Simulation summary

formula; space group; system; functional; remark; surface energy per unit area [J m-2]
zinc-blende GaSb; F-43m; (110) surface, 8.6 Å film; SevenNet-0+D3(BJ) (machine-learned potential); -; 0.58
MgCdZn2O4; Amm2; (010) surface, d_slab = 7.9 Å; SevenNet-l3i5 (machine-learned potential); -; 2.10
HgZnSe2; R3m; (11-20) surface, 8.3 Å film; r2SCAN meta-GGA; -; 0.23
KNa2Cl3; Immm; (010) surface, d_slab = 14.8 Å; WC; -; 0.16
NiAg; Pm-3m; (110) surface, 17.0 Å film; MACE-MPA-0 (machine-learned potential); -; 0.88
TiNbRu2; P4/mmm; (110) surface, d_slab = 4.4 Å; DFT-LDA; doubtful: it includes the strain energy of another functional's geometry; 2.68
RbSO2F; P21/m; (001) surface, d_slab = 6.8 Å; PET-OMat-S (machine-learned potential); -; 0.06
CoPd; Pmmm; (110) surface, d_slab = 4.2 Å; MEAM (force field); -; 1.72